## an extra F atom in amorphous Ru80P20, in one cell, at the highest saddle of the easiest endless path, with nearby atoms Ru 2.09, Ru 2.16, Ru 2.19, Ru 2.24 Å away, without zero-point energy
r2SCAN meta-GGA results
remark: not checked against measurements; for H in metallic glasses such barriers are mostly above the measured ones; a learned potential made the glass
activation energy of permeation (per atom, from F2 gas): 0.85 eV
activation energy of diffusion: 2.04 eV

## amorphous silicon oxycarbide with 9% C and no H (modelled as Si42C10O64), reaction Si-O + H2S → Si-SH + H-O of one molecule with one Si-O bond, at one 1.67 Å bond picked as typical, with the attacked Si bonded to 3 O and 1 C, and the leaving O to 2 Si at an angle of 131° to the bond
r²SCAN+rVV10 results
remark: the glass is a bond-switching model
zero-point correction to the energy of the molecule beside the bond before it reacts (relative to the free gas and the empty glass): 0.05 eV
zero-point correction to the reaction energy (from the free gas and the empty glass): 0.18 eV

## β-Si3N4(0001) with a mixed termination of 6.0 NH2 nm⁻² and 6.0 NH nm⁻², etch step (*N)2(*NH)Si(OH) + HCl(g) → (*N)2(*NH)SiCl + H2O(g) (HCl replacing OH), 1.50 nm² cell
HSE06-D3(BJ)//r²SCAN+rVV10 with a ωB97M-V cluster correction results
remark: not checked against measurements; a proton is already shared or passed in the adsorbed state
adsorption energy before reaction (negative if bound): -0.89 eV

## ordered AlSb0.125As0.875 (space group F-43m), O(As) center, an ordered alloy, on the 24g site with 4 Al neighbours at a mean 2.47 Å
HSE06 hybrid DFT results
remark: this method missed its lab check
highest stable charge: 1 e
lowest stable charge: -1 e

## aqueous cleavage of the Si-H bond of Si-H at a corner of a ten-atom cage cut from silicon and capped with H, as on a (111) face (a cluster model of silicon) by water (helped by NH3), 3 further explicit waters, etchant at 1 mol/L, an alternative to the lowest path found, associative path
PBE0-D3(BJ)/SMD//B3LYP-D4 results
remark: this method missed its lab check
Gibbs energy barrier at 25 °C (largest rise from the reactants or any minimum reached first): 110.3 kJ/mol

## HfS2-supported HfSSe layer (Se-Hf-S bottom to top) in AbC CbA registry, sites lettered from the bottom, anions in capitals, strained to a common lattice
HSE06-D3(BJ) on r²SCAN+rVV10 geometries results
remark: not checked against measurements; sensitive to the layer spacing, which this method didn't relax
energy relative to AbC AcB stacking: 103.95 meV per unit cell

## one Se atom on free-standing graphene with a trivacancy
r²SCAN+rVV10 results
remark: barely checked against measurements
binding energy (at its deepest site, against the free atom, positive if bound): 5.18 eV

## amorphous In-Ga oxide (In:Ga = 1:5), O atom (neighbours Ga at 1.86 Å (which has 4 O), Ga at 1.87 Å (4 O), Ga at 1.89 Å (4 O)), defect-free, quenched sample 5
LAK ΔSCF on r²SCAN geometries results
remark: not checked against measurements; a learned potential made the glass
core-level O 1s binding-energy shift (relative to its element's mean in the defect-free film): 0.60 eV

## interstitial hydrogen near the interface between amorphous Y2O3 and the underlying amorphous SiO2, 2.0 Å into the amorphous SiO2 from interface 1, bonded to 1 O at charge +1, bonded to 1 Si at charge -1
r2SCAN meta-GGA results
remark: one site in one model; a metastable level in HSE06; includes a wider rearrangement of the stack; the H stays a proton, with its electrons on the stack's own atoms; not converged with the cell's size; the same calculation in HSE06 missed its lab check
transition level above valence band of amorphous Y2O3 (0/-1): 0.63 eV

## Si-doped GaAlAs2 (P-4m2, 6.25% of Ga sites substituted, 6.8×10²⁰ cm⁻³), ordered alloy, periodic array of neutral dopants, at the undoped r2SCAN lattice, no spin-orbit coupling
LAK on r²SCAN geometries results
remark: the same calculation in HSE06 missed its lab check; the sampled k-points may miss some valleys
rise of the absorption edge (undoped host with as many electrons in jellium): 0.248 eV
optical effective mass (undoped host with as many electrons in jellium): 0.354 m_e
unscreened plasma energy (undoped host with as many electrons in jellium): 1.63 eV

## hydroxylated m-HfO2(-111) (2.3 terminal OH and 2.3 μ-OH per nm²), band of the torsion of OH bonded to Hf (mixed with the Hf-O stretch of OH bonded to Hf; 3 modes per cell), 1.3 nm² cell
r²SCAN+rVV10 results
share of the named motion in the band: 68 %

## reactant complex of the gas-phase ligand exchange B(CH3)3 + Si(CH3)3(N(CH3)2) → B(CH3)2(N(CH3)2) + Si(CH3)4, singlet
ωB97X-D3(BJ) results
B-C distance (bond that the reaction breaks): 1.63 Å
B-C Mayer bond order (bond that the reaction breaks): 1.20
Si-N distance (bond that the reaction breaks): 1.83 Å
Si-N Mayer bond order (bond that the reaction breaks): 0.82
B-N distance (bond that the reaction forms): 1.75 Å
B-N Mayer bond order (bond that the reaction forms): 0.56

## protolytic elimination of HCl from Ta(CH3)3Cl2 + CH3SH to form Ta(CH3S)(CH3)3Cl in the gas phase
CCSD(T)//ωB97X-D3(BJ) results
remark: the same calculation in ωB97M-V missed its lab check on activation energies; its basis overbinds saddles with such heavy atoms, so the barrier is probably too low
activation enthalpy at 298 K (from separated reactants, singlet path): 74.9 kJ/mol

## gas-phase ligand exchange Sn(CH3)4 + Si(CH3)3(N(CH3)2) → Sn(N(CH3)2)(CH3)3 + Si(CH3)4
ωB97M-V//ωB97X-D3(BJ) results
Eckart tunneling factor at the highest transition state (100 °C): 1
Eckart tunneling factor at the highest transition state (200 °C): 1
Eckart tunneling factor at the highest transition state (300 °C): 1
Eckart tunneling factor at the highest transition state (400 °C): 1

## interstitially dissolved fluorine just under the stepped (211) face of iridium, 1.4 F atoms/nm², most stable site up to 2.15 Å deep
BEEF-vdW on rescaled rev-vdW-DF2 geometries results
remark: the same calculation in rev-vdW-DF2 missed its lab check on pure metals; a host atom moved far off its site; metastable, as a structure with a displaced host atom lies lower
absorption energy (F taken from gaseous HF minus ½ H2, negative if exothermic): 4.60 eV
energy relative to F on the surface: 4.97 eV

## C (space group Fd-3m), S(C)–Mg(C) center, charge -1, spin 1/2, about Cs symmetry, nucleus: C with 4 C at 1.47 to 1.57 Å, 2.89 Å from the atom with the most spin, mean of 2 alike
r²SCAN on HSE06 geometries results
remark: this charge is never the stable one; probably depends on the cell's size
net spin on the atom (in its Voronoi cell): 0.006 electrons